Calculated properties

## La1 Mo1 N1 O5 Sr2 (space group Cmc2<sub>1</sub>)
r²SCAN results
formation energy: -2.76 eV/atom

## I18 Pb8 Tb18 Ti1 (space group Cm)
r2SCAN+rVV10 results
remark: 4f moments left out
net magnetization: 0.00 μ_B/atom

## Re5CN2 (space group P63/mmc)
r²SCAN results
mean atomic volume: 11.0 Å3/atom

## Fe2Cr3O12 (space group P21/c), (010) surface
r2SCAN+U+rVV10 results
surface energy per unit area: 0.68 J m⁻²

## Cu2 S4 Sn1 Zn1 (space group I-42m)
the study of doping limits (r2SCAN, against HSE06's band edges) results
n-type Fermi-level limit below E<sub>C</sub>: 0.39 eV
p-type Fermi-level pinning energy above the valence-band maximum: 0.18 eV

## Al1 Ni1 Si1 (space group F-43m)
r²SCAN results
density: 4.59 g/cm³
signed distance to the hull of all other phases (positive above): -9 meV/atom
cohesive energy per atom: 4.83 eV/atom
DOS(E<sub>F</sub>): 0.33 per eV per atom

## Mg2 Pt2 Rh1 (space group I4/mmm)
PBEsol results
shear modulus μ: 66 GPa
tensile modulus: 174 GPa

## Ga7 Mo1 O28 Si8 (space group P1)
r²SCAN results
bulk modulus B: 117 GPa

## Ti3CuAu2 (space group P4/nmm)
r²SCAN results
mean atomic volume: 15.9 Å3/atom

## Co3 Ir1 Pd2 (space group Amm2)
r²SCAN results
calculated energy band gap: 0.00 eV

## Al3 Co1 O6 (space group P2), (001)-oriented surface, spin-paired calculation
r²SCAN results
surface energy per unit area: 2.78 J m⁻²

## CaCu2O4 (space group P42/mmc)
r²SCAN results
density: 4.30 g/cm³
signed distance to the hull of all other phases (positive above): 138 meV/atom
cohesive energy per atom: 4.40 eV/atom